DFT results

With r²SCAN, we obtain for the bound N–vacancy pair, with the vacancy on the Ni site, in Ni3Al (trinickel aluminide) [#221] (N next to 5 Ni) (remark: not checked against measurements; run without spin, though r2SCAN would give the crystal moments) a vacancy trapping energy of interstitial nitrogen neglecting zero-point energy (positive when trapping is favorable) of 0.44 eV and a vacancy trapping energy of interstitial nitrogen with zero-point correction (positive when trapping is favorable) of 0.45 eV.